First-principles data

Calculations on the (20-25) facet of Ti7Ni6 intermetallic in R-3m, no. 166 with DFT-r2SCAN yield a vacuum work function of 3.92 eV.
Calculations on the (131) facet of samarium gallium oxide Sm3GaO6 in Cmc21, no. 36 with DFT-r2SCAN yield a surface energy σ of 1.33 J m-2.
Calculations on the barium copper chloride BaCuCl3 in Cmcm, no. 63 (temperature: 900, bands: hse06, carriers: electrons, doping: 19) with AMSET without the carriers' screening of phonons (r²SCAN's bands fitted to HSE06's, with spin-orbit coupling) yield an AMSET-calculated electron mobility μ_e at 900 K of 3 cm² V⁻¹ s⁻¹, a second-best-axis μ_n at 900 K computed with AMSET of 2 cm² V⁻¹ s⁻¹, a relative contribution of polar optical phonons to electron scattering in the pure crystal at 900 K of 98 %, an inverse electron lifetime due to polar phonons in the impurity-free crystal at 900 K of 797.2 per ps, a μ_e (n = 10¹⁹ cm⁻³, 900 K, AMSET) of 3 cm² V⁻¹ s⁻¹ and an electrical conductivity at an electron concentration of 10¹⁹ cm⁻³ and 900 K (AMSET) of 4 S/cm.
Calculations on Sr4GaSn3 intermetallic in Pmm2, no. 25 with DFT-r2SCAN yield a volumetric mass density of 4.74 g/cm3, an energy above the convex hull of competing phases of 15 meV atom⁻¹, a cohesive energy E_c of 3.21 eV atom⁻¹ and a N(E_F) of 0.27 per eV per atom.
Calculations on the (015) facet of magnesium gallium germanide Mg6GaGe2 in Immm, no. 71 with r²SCAN+rVV10 yield a surface energy σ of 0.86 J m-2.
With G0W0@r²SCAN, we obtain for the zirconium niobium hydride ZrNb2H6 in Immm, no. 71 an excited-electron lifetime at 2 eV from one-shot GW of 4.4 fs, a λ_IMFP of electrons at an energy of 2 eV (G0W0) of 2.2 nm, a λ_IMFP of electrons at an energy of 5 eV (G0W0) of 0.8 nm, a hot-hole lifetime at 2 eV (G0W0) of 4.3 fs and an inelastic mean free path (IMFP) of 2 eV holes from G₀W₀ of 2.1 nm.
Calculations on ZrGeSb in P4/nmm, no. 129 with DFT-PBEsol yield a blueshift of the highest-frequency Raman-active mode under 1% linear compression of 11.7 cm^-1.
Calculations on Sr3Co(CN)3 in P63/m with AMSET without the carriers' screening of phonons (r²SCAN's bands fitted to HSE06's, with spin-orbit coupling) yield a μ_p at 600 K from AMSET of 0.0 cm² V⁻¹ s⁻¹, a peak thermoelectric power factor (PF) for holes calculated with AMSET at 600 K of 2.6 μW/(cm K²), a Seebeck coefficient calculated with AMSET at 600 K and a hole concentration of 10¹⁹ cm⁻³ of 600 μV K⁻¹, a p-type zT_max at 600 K for an assumed κ_lat of 0.15, a second-best-axis μ_p at 600 K computed with AMSET of 0.0 cm² V⁻¹ s⁻¹ and an intrinsic hole–polar-phonon scattering rate at 600 K of 728.8 per ps.
Calculations on the terbium nickel silicide Tb2NiSi2 in C2/m, no. 12 with DFT-r2SCAN yield a formation energy per atom of -0.85 eV atom⁻¹.
Calculations on VFeCo4Ga2 in R-3m with DFT-r2SCAN yield a volumetric mass density of 8.58 g/cm3, an energy above the convex hull of competing phases of 7 meV atom⁻¹, a cohesive energy E_c of 4.52 eV atom⁻¹ and a N(E_F) of 0.25 per eV per atom.
With DFT-r2SCAN, we obtain for the barium yttrium molybdenum oxide Ba2YMoO6 in Fm-3m, no. 225 a maximum local magnetic moment of 0.52 μ_B, a magnetization of 0.08 T, an absolute DOS spin polarization at E_F of 100 % and a magnetic energy difference ΔE = E_other − E_FM (lowest-energy other order) of 25 meV per magnetic atom.
Calculations on L12 TiPd3 with DFT-r2SCAN yield a ρ(300 K) for 8 nm × 8 nm wire (r2SCAN, SOC-corrected where applicable) of 53.5 micro-ohm cm, an electron Drude lifetime τ_D at room temperature from r2SCAN, with spin–orbit correction if any of 53.1 fs, a ρ_ph(77 K) from Ziman's resistivity formula of 1.78 micro-ohm cm, a bare plasma frequency from the r2SCAN functional, after any correction for spin-orbit effects of 2.68 eV, a temperature coefficient of the phonon-limited resistivity at room temperature (r2SCAN, with any spin-orbit correction) of 0.368 % per K and a ρ_max/ρ_min over directions (r2SCAN, SOC-corrected where applicable) of 1.00.
Calculations on Ra10(PO4)6S in P-3, no. 147 with DFT-r2SCAN yield a formation energy per atom of -3.02 eV atom⁻¹.
With DFT-r2SCAN, we obtain for MnCo5 intermetallic in P-62m, no. 189 a volume per atom of 11.2 Å^3/atom.
With isotropic Eliashberg theory in r²SCAN, we obtain for the yttrium nitride Y4N3 in R-3m, no. 166 an isotropic Eliashberg T_c (r2SCAN, SOC-corrected where applicable) of 0.0 K.
With perturbation theory (r²SCAN), we obtain for the thallium bromide TlBr2 in Pnna, no. 52 a high-frequency dielectric constant ε_∞ used in the AMSET calculation of 4.3.
Calculations on rock-salt CdS in Fm-3m, no. 225 with DFT-r2SCAN yield a magnetic moment per atom of 0.00 μB/atom.
With DFT-r2SCAN, we obtain for OsP4 in P21/c a volumetric mass density of 6.57 g/cm3, an energy above the convex hull of competing phases of 12 meV atom⁻¹ and a cohesive energy E_c of 4.78 eV atom⁻¹. In experiments on OsP4 (r (CdP4 type), P21/c), the density is 6.78 g/cm³ (298 K, X-ray density).
Calculations on the zirconium vanadium oxide Zr11VO24 in P1, no. 1 with DFT-HSE06 yield a calculated energy band gap of 3.40 eV.
With DFT-r2SCAN, we obtain for the barium magnesium phosphide BaMg2P2 in P-3m1, no. 164 a r2SCAN-BTE κ_l ∥ a at room temperature of 7.11 W/m-K, a r2SCAN lattice thermal conductivity κ_L in the b direction at room temperature from the phonon Boltzmann equation of 7.11 W/m-K, a phonon thermal conductivity along the c axis at room temperature from r2SCAN Boltzmann transport calculations of 5.19 W/m-K, a phonon mean free path at 50% cumulative lattice thermal conductivity at room temperature (BTE, r2SCAN) of 50.3 nm, a directionally averaged lattice thermal conductivity κ_l at room temperature for a monoisotopic composition (Peierls–Boltzmann equation, r2SCAN) of 6.57 W/m-K and a Γ_4ph/Γ_total of heat-carrying phonons at room temperature (r2SCAN, BTE) of 4.0 %.
With Boltzmann transport at a constant relaxation time (r²SCAN's bands fitted to HSE06's, with spin-orbit coupling), we obtain for the strontium phosphide Sr3P2 in I-42d, no. 122 (temperature: 600, bands: hse06, doping: 20) a S (p-type, 10²⁰ cm⁻³, 600 K, constant τ) of 225 μV K⁻¹, a hole conductivity effective mass m*_c (p = 10²⁰ cm⁻³, T = 600 K) of 1.36 m0, a p-type Fermi surface complexity factor N_v*K* at 10²⁰ cm⁻³ and 600 K of 0.9, a power factor S²σ at optimal hole doping at 600 K for a relaxation time of 10 fs of 11.1 μW/(cm K²), a doping-optimized p-type power factor along the most favorable axis at 600 K for a 10 fs scattering time of 15.2 μW/(cm K²) and a peak σS² along the most favourable axis relative to σS² along the least favourable axis at equal p-type doping (600 K) of 4.9.
Calculations on the iron cobalt silicide FeCoSi in Pnma, no. 62 with DFT-r2SCAN yield a formation energy per atom of -0.26 eV atom⁻¹.
With DFT-HSE06, we obtain for GeO2 in Fdd2 a calculated minimum direct band gap of 5.35 eV. As measured, GeO2 (rutile, P42/mnm) has a band gap of 4.6 eV.
Calculations on farringtonite-type Co3(PO4)2 in P21/c with PBEsol+DMFT at 600 K with no U on the anions yield a reflectivity at 633 nm (DMFT) of 7 %.
With r²SCAN+rVV10, we obtain for tetragonal TlSe in I4/mcm a volumetric mass density of 8.29 g/cm3, an energy above the convex hull of competing phases of -23 meV atom⁻¹ and a cohesive energy E_c of 2.88 eV atom⁻¹. Experimentally, it has a density of 8.15 g/cm³ (tetragonal).
With Boltzmann equation in r²SCAN+D4, we obtain for Bi8Te3 in R-3m (remark: without scattering by electrons; metallic, and in good metals electrons carry most of the heat; the lattice part leaves out scattering by electrons, so may be too high) an orientation-averaged phonon thermal conductivity at room temperature from r²SCAN Boltzmann transport calculations of 1.49 W/m-K.
Calculations on La7Rh5 intermetallic in Cm, no. 8 with DFT-PBEsol yield an ω_log of 7.2 meV, a London penetration depth λ_L in the clean limit of 104 nm, a coherence length ξ of the defect-free superconductor of 155 nm, a spread of SC gap Δ(k) over the FS of 37 % and a λ × mean-squared phonon energy of 50 meV².
With DFT-r2SCAN, we obtain for SrRh4Si3 in P21/m a r2SCAN resistivity of a square wire of width 8 nm at room temperature of 37.9 micro-ohm cm.
With DFT-r2SCAN, we obtain for the scandium hafnium germanide ScHfGe4 in Amm2, no. 38 a volume per atom of 18.1 Å^3/atom.
Calculations on the (112) facet of ordered TaGa1.5Al1.5 in P-4m2, no. 115 with DFT-r2SCAN yield a vacuum work function of 4.37 eV.
Calculations on the copper cadmium indium sulfide CuCd2InS4 in I-42m, no. 121 with r²SCAN+rVV10 yield an incompressibility of 69 GPa.
Calculations on the (10-13) surface of Si2Te3 in P-31m with r²SCAN+rVV10 yield a vacuum work function of 4.52 eV.